PBEsol gives TlZrS2Cl (P2_1/m, No. 11) a volume of 25.7 Å3/atom.
DSH predicts that Li2Ba2ZrS5 (C2/m, No. 12) (under biaxial strain of +1% in the (001) plane) has a calculated bandgap energy of 2.51 eV.
PBEsol predicts that NaLa2AgTe4 (P2/m, No. 10) (remark: doubtful) has a mean electronic dielectric constant ε_∞ of 9.678 and a direction-averaged n(0) of 3.111.
HSE06 predicts that PdIn (Pm-3m) (-1% biaxial strain in the (111) plane) has a DOS near E_F (about ±0.2 eV) of 0.260 states/eV per atom, a ⟨v_F⟩ of 13.11 10⁵ m/s, an E_strained − E_unstrained of 2.895 meV per atom and an average in-plane stress (tensile positive) of -2.470 GPa.
r²SCAN predicts that TiNb3B4 (Pmm2) has a volume of 11.2 Å3/atom.
PET-OMAD-S (machine-learned potential) predicts that Ga6AsP2Sb3 (C2/m, No. 12) (in the In6AsP2Sb3 lattice) (remark: without LO-TO splitting) has a highest optical phonon frequency at Γ of 208 cm-1.
HSE06 predicts that BaPtPb3 (I4mm, No. 107) has a bulk elastic modulus of 54 GPa.
PBEsol gives InAg (P63/mmc) a volume of 22.1 Å3/atom.
HSE06 predicts that Pb6HgSe3Te4 (R3m, No. 160) has a calculated minimum direct energy gap of 1.176 eV and a harmonic mean of the directional hole effective masses of 0.237 m_0.
PBEsol predicts that HgPb2I4 (C2/m, No. 12) has a highest zone-center phonon frequency of the computed cell of 115.3 cm-1.
RPA@PBEsol predicts that FeZn (Pm-3m, No. 221) (remark: doubtful: it includes the strain energy of another functional's geometry) has an E_f of 0.07 eV per atom.
r²SCAN predicts that CrPt2Pd (P4/mmm) has a volume of 14.7 Å3/atom.
PET-OMat-S+D3(BJ) (machine-learned potential) predicts that K2TlVSe4 (I-42m, No. 121) (-1% strain applied along the [001] axis) has an E_strained − E_unstrained of 0.521 meV per atom and a uniaxial tensile stress (negative in compression) of -0.555 GPa.
PBEsol predicts that Mo3Ir2Cu3 (Amm2, No. 38) has a volume of 13.8 Å3/atom.
SevenNet-l3i5+D3(BJ) (machine-learned potential) predicts that LaYO2BrI (Imm2) has a polycrystalline shear modulus in the Voigt-Reuss-Hill approximation of 19.37 GPa, a Hill-averaged Young's modulus of 47.82 GPa, a highest zone-center phonon frequency of the computed cell of 556.2 cm-1, an Y2O2BrI–La2O2BrI mixing energy (P4mm endmembers as reference) of 12.56 meV per atom and a ν_VRH of 0.234.
Buckingham (force field) gives anatase titanium dioxide (+1.5% shear, axes [001] and [100]) an E_strained − E_unstrained of 0.201 meV per atom and a tangential stress of 0.381 GPa.